First-principles data

- GeTe (P63/mmc): DFT (r2SCAN) (remark: doubtful: it includes the strain energy of another functional's geometry) energy relative to the rocksalt structure 63.57 meV/atom